{"formula": "double perovskite LiBa₂ReO₆", "sg": "Fm3̄m, No. 225", "xc": "PBEsol", "orientationally averaged electronic relative permittivity ε_r,∞": 4.860}
{"formula": "Zn2CdS3", "sg": "Cmc21", "xc": "PBEsol", "orientationally averaged electronic relative permittivity ε_r,∞": 6.098, "mean long-wavelength refractive index": 2.470}
{"formula": "In₂GaAl₃P₆", "sg": "Cm, No. 8", "xc": "PBEsol", "orientationally averaged electronic relative permittivity ε_r,∞": 9.520, "mean long-wavelength refractive index": 3.086}
{"formula": "Ca₄SbAsSe", "sg": "P3m1, No. 156", "xc": "PBEsol", "remark": "doubtful", "orientationally averaged electronic relative permittivity ε_r,∞": 7.428}
{"formula": "Al4PAs3", "sg": "I-42m", "xc": "PBEsol", "orientationally averaged electronic relative permittivity ε_r,∞": 9.221, "mean long-wavelength refractive index": 3.037}
{"formula": "Rb₂O₆IBr", "sg": "R3m, No. 160", "xc": "r2SCAN+D4", "orientationally averaged electronic relative permittivity ε_r,∞": 3.027, "mean long-wavelength refractive index": 1.740, "optical birefringence (extraordinary minus ordinary)": -0.133}
{"formula": "CdZnW₂O₈", "sg": "P2, No. 3", "xc": "PBE", "orientationally averaged electronic relative permittivity ε_r,∞": 5.047}
{"formula": "ZnCdIn4O8", "sg": "F-43m", "xc": "PBE", "remark": "doubtful", "orientationally averaged electronic relative permittivity ε_r,∞": 5.000, "mean long-wavelength refractive index": 2.236}
{"formula": "KPt₂Se₃", "sg": "R3̄m, No. 166", "xc": "PBEsol", "remark": "doubtful", "orientationally averaged electronic relative permittivity ε_r,∞": 10.39, "mean long-wavelength refractive index": 3.224}
{"formula": "ilmenite MgTiO₃", "xc": "LDA", "orientationally averaged electronic relative permittivity ε_r,∞": 4.764, "mean long-wavelength refractive index": 2.183, "optical birefringence (extraordinary minus ordinary)": -0.301, "experimental value": "refractive index = 2.19 (geikielite (hexagonal), mean index)"}
{"formula": "ZnCd₅S₆", "sg": "P31m, No. 157", "xc": "PBE", "remark": "doubtful", "orientationally averaged electronic relative permittivity ε_r,∞": 6.093, "mean long-wavelength refractive index": 2.468}
{"formula": "Al2SSe", "sg": "P-6m2", "xc": "r2SCAN+D4", "orientationally averaged electronic relative permittivity ε_r,∞": 5.569}